compound	system	method	remark	share of the named motion in the band [%]
bare α-quartz SiO2(0001) with a siloxane-bridged termination	band of the rock of CH3 bonded to C (mixed with the C-C stretch of CH3 bonded to C; the higher in wavenumber of 2 such; 4 modes per cell) at the reacting site after the step Hf(NEtMe)4 → Hf(NEtMe)3* + NEtMe*, computational cell 1.4 nm² in area	r²SCAN+rVV10	the product may have lower forms	34
β-Si3N4(0001) with OH and NH coverages of 6.0 and 6.0 nm⁻²	band of the bend of NH bonded to two Si (mixed with the torsion of OH bonded to Si; the lower in wavenumber of 2 such; one mode per cell) at the reacting site before the step O-H* + Hf(NMe2)4 → O-Hf(NMe2)3* + HNMe2, computational cell 1.5 nm² in area	r²SCAN+rVV10	-	73
bare Ru(0001)	band of the skeletal bend at CH bonded to two C and Ru (mixed with the bend of CH bonded to two C and Ru; the highest in wavenumber of 4 such; 2 modes per cell) at the reacting site after the step RuCp2 → C10H9Ru* + H* (RuCp2 dissociates at a C-H bond of a ring), 1.0 nm² cell	r²SCAN+rVV10	the product may have lower forms	40
hydroxylated m-HfO2(001) (7.6 μ-OH per nm²)	band of the antisymmetric Hf-O stretch of O bonded to three Hf (the 3rd highest in wavenumber of 3 such; one mode per cell) at the reacting site before the step O-H* + (O)2HfCl2* → (O)3HfCl* + HCl (earlier: HfCl4 binds at O-H and loses Cl as HCl, then the grafted group loses Cl as HCl to another O-H; one surface proton had also moved), computational cell 1.1 nm² in area	r²SCAN+rVV10	less sure, as it couples to atoms that were held	79